{"formula": "ordered Zn0.25Mg0.75Se0.25Te0.75", "sg": "Pmm2, No. 25", "xc": "DFT-PBEsol", "effective mass of electrons [m_0]": 0.17}
{"formula": "Rb4AuCl3", "sg": "Pm-3m", "xc": "DFT (LDA)", "effective mass of electrons [m_0]": 0.61}